First-principles data

crystal  space group  case  functional  remark  result
Ir₃Li  P4/mmm, No. 123  on the lattice of Ir3Zn  DFT-LDA  -  Fermi velocity averaged over the Fermi surface 4.671 10⁵ m/s
MoCu₂  P4/mmm, No. 123  -  HISS  doubtful  Fermi velocity averaged over the Fermi surface 7.874 10⁵ m/s
Sc₂ZrZn  P4/mmm, No. 123  -  r2SCAN meta-GGA  doubtful  Fermi velocity averaged over the Fermi surface 2.422 10⁵ m/s
V₂MoRu  Fm3̄m, No. 225  -  HSE06 hybrid DFT  doubtful  Fermi velocity averaged over the Fermi surface 3.608 10⁵ m/s
HfPdGa  P6̄m2, No. 187  -  DFT (PBEsol)  doubtful  Fermi velocity averaged over the Fermi surface 4.665 10⁵ m/s
Pd₂AgZn  P4/mmm, No. 123  -  BLYP  doubtful  Fermi velocity averaged over the Fermi surface 9.931 10⁵ m/s
HfGaAl₂  P4/mmm, No. 123  -  DFT (PBEsol)  doubtful  Fermi velocity averaged over the Fermi surface 7.418 10⁵ m/s
RuAu₃  Pm3̄m, No. 221  -  DFT-LDA  -  Fermi velocity averaged over the Fermi surface 2.453 10⁵ m/s
Hf₂TiRh  P4/mmm, No. 123  -  rSCAN  doubtful  Fermi velocity averaged over the Fermi surface 2.738 10⁵ m/s
Zr2AgAl  P4/mmm  +1% uniaxial strain along [110]  HSE06 hybrid DFT  -  Fermi velocity averaged over the Fermi surface 4.229 10⁵ m/s; E_strain 0.394 meV atom⁻¹; longitudinal stress in uniaxial tension (+) or compression (−) 0.922 GPa
Ru2CuAl  P4/mmm  -  LDA (VWN)  doubtful  Fermi velocity averaged over the Fermi surface 3.826 10⁵ m/s
AuZn2Ga  P4/mmm  -  HISS  doubtful  Fermi velocity averaged over the Fermi surface 12.52 10⁵ m/s
CaMgYZn  P4mm, No. 99  -  DFT-LDA  -  Fermi velocity averaged over the Fermi surface 2.844 10⁵ m/s
L12 PtCu₃  -  -1.2% biaxial strain in the (001) plane  r2SCAN meta-GGA  doubtful  Fermi velocity averaged over the Fermi surface 6.130 10⁵ m/s
ZrSe  P6₃/mmc, No. 194  -  r2SCAN meta-GGA  doubtful  Fermi velocity averaged over the Fermi surface 3.817 10⁵ m/s
CaZn₂Sn  Fm3̄m, No. 225  -  DFT-LDA  doubtful  Fermi velocity averaged over the Fermi surface 6.576 10⁵ m/s
LaY₂Sn  P4/mmm, No. 123  -  rev-vdW-DF2  doubtful  Fermi velocity averaged over the Fermi surface 2.943 10⁵ m/s
MgScSi₂  P4/mmm, No. 123  on the lattice of MgScGe2  AM05  doubtful  Fermi velocity averaged over the Fermi surface 6.174 10⁵ m/s
Zr₃Te  Pm3̄m, No. 221  on the lattice of Ti3Te  DFT (PBEsol)  doubtful  Fermi velocity averaged over the Fermi surface 4.265 10⁵ m/s
SnSe  P3m1, No. 156  -  DFT-LDA  doubtful: it relaxed to a cell whose proportions differ from the given one's by over 8%  Fermi velocity averaged over the Fermi surface 6.614 10⁵ m/s
AgGe  Cmcm, No. 63  -  HISS+SOC  doubtful  Fermi velocity averaged over the Fermi surface 9.248 10⁵ m/s
HfSi  P6₃/mmc, No. 194  -  DFT (PBEsol)  doubtful  Fermi velocity averaged over the Fermi surface 5.101 10⁵ m/s
AlPt  Pm3̄m, No. 221  on the lattice of ScPt  r2SCAN meta-GGA  doubtful  Fermi velocity averaged over the Fermi surface 9.471 10⁵ m/s
W₃V  P4/mmm, No. 123  -  DFT (PBEsol)  -  Fermi velocity averaged over the Fermi surface 7.136 10⁵ m/s; G_VRH 135.7 GPa; aggregate Young's modulus Y (VRH) 353.4 GPa; c11 466.4 GPa; c12 222.4 GPa; c13 198.2 GPa
Pd2PtSn  P4/mmm  -4.5% biaxial strain in the (001) plane, other dimensions held  r2SCAN meta-GGA  -  Fermi velocity averaged over the Fermi surface 2.736 10⁵ m/s; E_strain 99.55 meV atom⁻¹; ⟨σ_∥⟩ (tension positive) -24.96 GPa
α-Ta₂C  -  -  DFT-LDA  doubtful  Fermi velocity averaged over the Fermi surface 3.948 10⁵ m/s
AgSn₂  Fm3̄m, No. 225  -1.6% biaxial strain in the (111) plane  WC  doubtful  Fermi velocity averaged over the Fermi surface 10.60 10⁵ m/s
Ag₂SiSn  P4/mmm, No. 123  -  DFT (PBEsol)  doubtful  Fermi velocity averaged over the Fermi surface 10.41 10⁵ m/s
Ir₂InSn  P4/mmm, No. 123  -  r2SCAN meta-GGA  doubtful  Fermi velocity averaged over the Fermi surface 9.510 10⁵ m/s
Sr₂IrGa  R3m, No. 160  -  r2SCAN+SOC  doubtful  Fermi velocity averaged over the Fermi surface 3.681 10⁵ m/s
AuInAg₂  P4/mmm, No. 123  -  DFT (PBEsol)  doubtful  Fermi velocity averaged over the Fermi surface 9.907 10⁵ m/s
ScNb₂Al  P4/mmm, No. 123  -  r2SCAN meta-GGA  doubtful  Fermi velocity averaged over the Fermi surface 2.779 10⁵ m/s